Computed values

Crystal, Symmetry, System, Functional, Remark, Result
gas-phase dissociative ionization e⁻ + SnMe2(NMe2) → SnMe2 + NMe2⁺ (rearranged) + 2 e⁻, -, -, B2GP-PLYP-D3(BJ)//ωB97X-D3(BJ), not checked against measurements, thermodynamic threshold (T = 0 K) 7.32 eV
wurtzite GaN, P63mc, "Mg on Ga's site next to Mn on Ga's site, charge -1, spin 2, about Cs symmetry, nucleus: Ga with 4 N at 1.92 to 1.96 Å, 3.18 Å from the atom with the most spin, mean of 2 alike", PBEsol on HSE06 geometries, -, ⁶⁹Ga nuclear quadrupole coupling eQV_zz/h -6.44 MHz; local spin population from Voronoi analysis 0.019 electrons
amorphous InGaO_x (In/Ga = 1/2), -, "O atom (bonded to 1 In and 2 Ga; 3.35 Å from the defect) at interstitial H (charge -1; as H on metal; nearest metals Ga at 1.6 Å, Ga at 2.0 Å, Ga at 2.9 Å, Ga at 3.0 Å and In at 3.1 Å)", r2SCAN, "not checked against measurements; a learned potential made the glass; usually not the lowest form at this charge; without the cell's charged background, about 0.2 eV higher per unit of positive charge; with the core hole its sign may differ", "ΔE_B(O 1s, initial state) with respect to the pristine-film O average 0.02 eV; initial-state contribution to the O 1s binding energy shift, referenced to the same atom with no defect present -0.18 eV"
bare Ru(0001) surface, -, "band of the symmetric C-H stretch of CH2 bonded to C and three Ru (one mode per cell) at the reacting site before the step Et* → CH2=CH2* + H* (earlier: Et is adsorbed alone), 1.0 nm² cell", PBEsol, not checked against measurements, IR intensity per cell with the field normal to the surface 3.6 km/mol
amorphous Na2Si2O5, -, "one triplet O2 molecule, at one cell's lowest site, centred 2.32 Å from the nearest atom of the undisturbed glass, closest contact O to Na 2.45 Å", PBE0-D3(BJ) on r2SCAN+rVV10 geometries, not checked against measurements; a learned potential made the glass; the search can miss sites where the gas takes an electron or reacts, "E_sol (vs. free gas, < 0 if bound) 0.24 eV"
pristine Mo(110), -, "surface Mo atom (bonded to H and 10 Mo, and to C of the adsorbate; level with the adsorbate-free surface's top heavy atom; one of 2 alike) beside reacted NiCp2 (split into C10H9Ni (on Mo) and H (on Mo)), coverage 0.89 per nm²", r2SCAN+rVV10, other products may be lower, Mo-H bond distance 2.13 angstrom; length of the shortest molybdenum–molybdenum bond 2.63 angstrom; Mo-Mo bond length (max) 3.14 angstrom; molybdenum–carbon bond distance to the adsorbate 2.38 angstrom
monoclinic HfO2, P21/c, "As on Hf's site, charge +1", PBEsol (partly with r2SCAN force constants) + T-matrix, not checked against measurements; the defect's scattering is probably a little low; a charged defect's resonance can depend on the cell's size; the host's anharmonic force constants fit less well than usual, "minimum resonant phonon-scattering frequency, sharp or broad, from the phase shifts δ(ω) 4.3 THz"
2H-stacked WSe2 (P63/mmc) in which chlorine substitutes for 1% of the selenium atoms (impurity density 3.2×10²⁰ cm⁻³), -, "bulk layered crystal, periodic array of neutral dopants, at the undoped r2SCAN+rVV10 lattice, no spin-orbit coupling", TASK on r2SCAN+rVV10 geometries, the same calculation in HSE06 missed its lab check, "calculated bandgap shift upon doping, measured between the host-like band edges -0.030 eV"
β-phase Ga2O3 (010) facet with a hydroxyl layer of 5.8 terminally bound and 5.8 bridge-bonded OH per nm², -, "C atom (in C5H5Mg; bonded to H, 2 C and Mg; one of 5 alike) of the adsorbed product of the step O-H* + MgCp2 → O-Mg(C5H5)* + CpH, coverage 0.73 per nm²", r2SCAN on r2SCAN+rVV10 geometries, the product may have lower forms, "ground-state QTAIM charge of C -0.15 e; Bader charge of C with the core hole (hole charge included) -1.28 e; ΔN_Bader of the adsorbate (core-hole state minus ground state, overestimates charge transfer) 0.10; CLS_max − CLS_min for C 1s over like atoms (initial state) 0.15 eV"
β-Si3N4(0001) with 6.0 NH2 and 6.0 NH per nm², -, "reaction N-H* + Cu(acac)2 → N-Cu(acac)* + Hacac (first ligand exchange), 1.50 nm² cell", HSE06-D3(BJ)//r2SCAN+rVV10, r2SCAN+rVV10 missed its lab check on barriers; a higher saddle may lie on the way; the saddle covers only a later part of the step, activation energy from the adsorbed state 0.84 eV; transition state energy with respect to the isolated reactants -0.34 eV; effective energy barrier including the desorption step (largest climb from any state to any later state) 1.47 eV
COOH* → CO* + OH* on Si/Ti-terminated Ti5Si3(0001), -, -, r2SCAN+rVV10//rev-vdW-DF2, "not checked against measurements; run without spin, with rev-vdW-DF2's change with spin added; the program warned about an electronic state", "reaction energy relative to isolated adsorbed species, without coadsorbate interactions -2.36 eV"
tetragonal (P42/nmc) ZrO2 with Sc on 6.25% of the cation sites and Cl on 3.12% of the anion sites, -, "stress-free, one quasi-random Zr30Sc2O62Cl2 cell", LDA, "the same calculation in r2SCAN+rVV10 missed its lab check; the tetragonal cell is distorted, and is tetragonal only on average; linear only in small fields; functionals disagree widely", average low-frequency dielectric constant at constant strain 44.3; lowest eigenvalue of the clamped static dielectric tensor 20.5; second-largest principal static permittivity at constant strain 44.6; highest principal static k value at fixed strain 67.9